Simulation summary

compound & case & theory & remark & result \\
\hline
vacuum-separated HfO$_2$ (010) slab containing 6 cation layers and constructed from the monoclinic structure (space group P21/c) & 2 H$_2$O adsorbed on each surface per 26 Å² cell & LDA on r2SCAN+rVV10 geometries & the same calculation in r2SCAN+rVV10 missed its lab check & surface energy (mean of both faces, relative to the crystal and free H2O at 0 K) -0.56 J/m2; energy change from the bare film (per H2O taken up, negative if favorable) -1.884 eV \\
vacuum-separated ZrO$_2$ (110) slab containing 8 cation layers and constructed from the monoclinic structure (space group P21/c) & biaxial strain ε = -1.5%, bare surfaces & PBEsol on r2SCAN+rVV10 geometries & not checked against measurements & surface energy (mean of both faces, relative to the equally strained crystal) 1.43 J/m2; energy relative to the bulk monoclinic (P21/c) phase without strain 430.5 meV per cation; energy of the equally strained crystal that it was cut from relative to the bulk monoclinic (P21/c) phase without strain 12.4 meV per cation; magnitude of the difference between its faces' vacuum levels 0.00 eV \\